r2SCAN run on W2OsB2 [Cmmm], without spin polarization finished: incompressibility = 356 GPa
r2SCAN run on Ba2HfOF6 [C2/c] finished: ρ = 6.41 g/cc, energy of cohesion = 5.86 eV/atom
r2SCAN+rVV10 run on RbPbCl3 [Cmcm] finished: enthalpy of formation = -1.75 eV/atom
r2SCAN+U run on NaSrMnRuO6 [P1] finished: largest site-resolved magnetic moment = 2.53 Bohr magnetons, net magnetization = 0.00 T, magnitude of the spin polarization at the Fermi level = 0.0 %, energetic preference for ferromagnetism over the lowest-lying alternative ordering = -103.1 meV per magnetic atom
r2SCAN+rVV10 run on Ag3PSe4 [I-42m] finished: volume = 24.7 Å3/atom
PBEsol run on NbMo3Co3 [P-6m2] finished: ρ = 10.00 g/cc, density of states at the Fermi level = 0.87 per eV per atom
r2SCAN+rVV10 run on Cs2AgCrI6 [Fm-3m] finished: volume = 37.8 Å3/atom
PBE run on KLuO2 [P63/mmc] finished: ρ = 6.52 g/cc, energy of cohesion = 5.55 eV/atom